Formula & Symmetry & Case & Theory & Remark & Result \\
\hline
ScNb2Mn3 & P4/mmm & at 8 GPa & r2SCAN+SOC & doubtful: the cells may be in different spin or electronic states, so their differences needn't come from the stated change & magnetic moment 0.23 μ_B/atom \\
trigonal radium cadmium antimonide RaCd2Sb2 & P-3m1, trigonal & external pressure of 6 GPa & HISS+SOC & - & volume 30.1 Å^3/atom \\
monoclinic Ag2CdSiSeTe3 & Cm, monoclinic & under biaxial strain of -1.2% in the (100) plane & HISS & - & volume 29.4 Å^3/atom \\
rhombohedral Ge2Bi2Te5 & R3m, rhombohedral & - & rVV10 & without LO-TO splitting & maximum zone-center phonon frequency (no LO-TO splitting) 169 cm-1 \\
rhombohedral Ba2AuO2F & R-3m, rhombohedral & - & mBJ & - & calculated bandgap energy 3.43 eV \\
trigonal Bi4P2S3 & P-3m1, trigonal & - & rVV10 & - & electron effective mass 0.13 mₑ \\
trigonal tantalum vanadium tungsten carbide Ta3VW2C3 & P3m1, trigonal & - & DFT (PBEsol) & - & formation enthalpy -0.43 eV/atom \\
orthorhombic InGaPSb & Pmn2_1, orthorhombic & - & DFT-LDA & - & DOS within ~0.2 eV of EF 0.043 states/eV per atom \\
Bi4Sb2S3 & P-3m1 & +1.5% biaxial strain in the (0001) plane & HSE06+D3 & - & calculated bandgap energy 0.73 eV \\
orthorhombic RbHS & Cmcm, orthorhombic & under biaxial strain of +1% in the (001) plane & DFT (PBEsol) & - & volume 25.2 Å^3/atom \\
Cu3In2FeS6 & C2 & - & mBEEF & not the ground state & DOS within ~0.4 eV of EF 0.239 states/eV per atom; spin polarization ratio near the Fermi energy -34.32 %; max. atomic spin moment ms 3.603 μB \\
tetragonal silver indium tin telluride AgInSnTe4 & I-4, tetragonal & - & DFT (r2SCAN) & - & hole effective mass (harmonic mean over directions) 0.225 mₑ \\